Simulation summary

HSE12 predicts that a (010) film of Ca₂PbSnO₆ (roughly 12 angstroms thick, using the ordered phase's crystallographic axes, outermost oxygen atoms replaced by selenium) has an ionization energy of 7.29 eV.
optB86b-vdW predicts that Sr₄PbS₅ (100) [I4/mmm, #139] (film thickness 8.4 Å) has an ionization energy of 4.49 eV.
DFT (LDA) predicts that the (010) surface of RbAgH2Br4 [I222] (4.0 Å film) has an ionization energy of 6.04 eV.
hybrid DFT (HSE06) gives BaHfWN₄ (100) [P2₁/m, #11] (film thickness 10.8 Å) an ionization energy of 5.33 eV.
GAM gives a sheet of GaTe [R-3m] (1 layer) an ionization energy of 5.14 eV. Experimentally, GaTe (C2/m) has an ionisation energy of 4.95 eV.
mBEEF gives a (10-10) film of Na₃Ba₃AsSb₂ (roughly 7 angstroms thick, using the ordered phase's crystallographic axes, outermost barium atoms replaced by calcium) an ionization energy of 3.77 eV.
DFT (LDA) gives ordered Cd₀.₈Hg₀.₂S₀.₂Te₀.₈ (112̄0) [R3m, #160] (film thickness 6.8 Å) an ionization energy of 5.45 eV.
DFT-PBEsol predicts that SrSbO₂Cl (010) [P2₁/m, #11] (film thickness 4.2 Å) has an ionization energy of 5.72 eV.
DFT-PBEsol predicts that pyrite-type magnesium peroxide (110) (film thickness 3.4 Å) has an ionization energy of 5.85 eV.
DFT (r2SCAN) predicts that the (111) surface of Li2PtH6 [Fm-3m] (3.8 Å film) has an ionization energy of 6.51 eV.
SG4 gives CaMg₅As₄ (112̄0) [P3̄m1, #164] (film thickness 6.4 Å) an ionization energy of 4.44 eV.
hybrid DFT (HSE06) predicts that the (010) surface of AgGaSTe [Cc] (4.2 Å film) has an ionization energy of 6.25 eV.
DFT (r2SCAN) gives a sheet of Mn₂GeI₆ an ionization energy of 6.11 eV.
DFT-PBEsol predicts that ordered Cd₀.₈Hg₀.₂Se₀.₄Te₀.₆ (010) [R3m, #160] (film thickness 9.0 Å) has an ionization energy of 5.33 eV.
rVV10 predicts that MgSn₅Te₆ (010) [C2/m, #12] (film thickness 13.2 Å) has an ionization energy of 4.63 eV.
MS0 predicts that a sheet of CaSn₂O₃ [Pnma, #62] (1-layer-thick film) has an ionization energy of 5.06 eV.